{"compound": "rhombohedral Ca3TeO6", "space_group": "R-3", "method": "r²SCAN", "high-frequency relative permittivity": 3.21, "lattice contribution to the static dielectric constant": 5.37, "refraction index": 1.79, "birefringence": 0.022, "R (below Eg)": 0.080, "optical polarizability [Å³ per formula unit]": 14.2}
{"compound": "orthorhombic Ba3CaSe4 (barium calcium selenide)", "space_group": "Cmmm", "system": "at 300 K", "method": "r2SCAN+rVV10", "50% thermal conductivity accumulation frequency [cm-1]": 38, "90% thermal conductivity accumulation frequency [cm-1]": 84}
{"compound": "tetragonal intermetallic Ca2Bi", "space_group": "I4/mmm", "method": "r2SCAN + SOC", "remark": "The undoped crystal's own electrons and holes change the coefficient by 10 μV/K or more up to 10¹⁹ per cm³ at 300 K, up to 10²⁰ at 600 K and up to 10²¹ at 900 K, and the second set's often at heavier doping and lower temperature too. Those values, of which some even have their sign reversed, hang on the gap, and on giving electrons and holes the same relaxation time. r2SCAN usually makes a gap too narrow. HSE06 gives these bands a gap of 0.44 eV", "undoped conductivity σ divided by scattering time τ at 300 K [×10¹⁸ per Ω m s]": 0.32, "undoped conductivity σ divided by scattering time τ at 600 K [×10¹⁸ per Ω m s]": 2.6, "undoped conductivity σ divided by scattering time τ at 900 K [×10¹⁸ per Ω m s]": 6.1}
{"compound": "orthorhombic Na3MoO4F", "space_group": "Pnma", "method": "r²SCAN", "wavenumber of the most intense infrared band [cm-1]": 823, "IR intensity of the most intense mode [km/mol]": 665, "total intensity of the IR-active modes [km/mol]": 2929, "highest LO frequency of the IR-active modes [cm-1]": 935}